Compound; Space group; System; Functional; Remark; Result
Ag2MgPt5; C2/m, #12; neutral B interstitial (B_i), 32 atoms per supercell; DFT (PBEsol); -; mean density of states in a window of roughly ±0.4 eV centred on EF 0.610 states/eV per atom
Mg2ZnWO6; R3; Ca substituting for Mg (site 2 of 2), 1 in 8; hybrid DFT (HSE06); doubtful: it includes the strain energy of another functional's geometry; substitutional energy -0.40 eV